DFT (LDA) gives In$_{5}$Cu$_{10}$B$_{5}$Se$_{18}$Br$_{2}$ [P1, triclinic] (pair in the middle configuration) (remark: doubtful: it includes the strain energy of another functional's geometry) a pair association energy (negative favors association) of -0.714 eV.
DFT-HSE06 gives Ra substituting for Rb (site 1 of 2) in Rb2GeF6 [P63mc] (1 in 8) a ΔE$_{sub}$ of -0.09 eV.
PBEsol+DMFT gives nickel incorporated on the manganese sublattice in orthorhombic Al$_{6}$Mn (substituted fraction x = 1/4) a largest lasting magnetic moment of any d shell in the paramagnetic regime of 0.248 Bohr magnetons and a largest instantaneous d-electron local moment of 1.889 Bohr magnetons.
MACE-MPA-0 (machine-learned potential) gives tin incorporated on the aluminum sublattice (next to 4 P) in ordered AlP$_{0.75}$As$_{0.25}$ [P$\bar{4}$m2, tetragonal] (substituted fraction x = 1/16) a ΔE$_{sub}$ of 1.43 eV.
DFT-HSE06 predicts that a neutral copper vacancy in Cu$_{4}$La$_{4}$O$_{4}$SSe$_{3}$ [P4mm, tetragonal] (cell size N$_{atoms}$ = 32) has a theoretical largest eigenvalue gap in the neighborhood of the Fermi level of 2.735 eV and a theoretical ε(lowest unoccupied) − ε(highest occupied) of 0.000 eV.
DFT-PBEsol gives a neutral indium vacancy in Al$_{2}$InScN$_{4}$ [Pmm2, orthorhombic] (cell size N$_{atoms}$ = 32) (remark: doubtful) a total magnetic moment per cell of 0.341 Bohr magnetons and a max. atomic spin moment m$_{s}$ of 0.045 Bohr magnetons.
HSE06+D3 predicts that Pd$_{2}$Se$_{3}$ [Cmcm, orthorhombic] has an atomic volume of 22.8 Å^3/atom.
DFT-r2SCAN predicts that a neutral yttrium vacancy in Ga$_{4}$YLa$_{3}$ [P4/mmm, tetragonal] (32-atom supercell, referenced to the pure elements) has a formation enthalpy of 2.35 eV.
DFT (LDA) gives antimony incorporated on the phosphorus sublattice (site 2 of 4) in AlIn$_{7}$P$_{4}$As$_{4}$ [Cm, monoclinic] (substituted fraction x = 1/12) (remark: doubtful: it includes the strain energy of another functional's geometry) a ΔE$_{sub}$ of 0.45 eV.
DFT-HSE06 gives a (10$\bar{1}$0)-oriented Rh$_{3}$HfGe$_{2}$ surface [P6$_{3}$/mmc, hexagonal] (d$_{slab}$ = 7.3 Å) a D(E) averaged from about 0.2 eV below to about 0.2 eV above E$_{F}$ of 0.391 states/eV per atom.
DFT-r2SCAN predicts that a (100)-oriented AgPd$_{2}$Sc$_{2}$ surface [P4/mbm, tetragonal] (d$_{slab}$ = 11.0 Å) has a surface energy γ of 1.49 J/m2.
HSE06+D3 gives Sn2ZnO3 [Pmmn] an atomic volume of 17.5 Å^3/atom.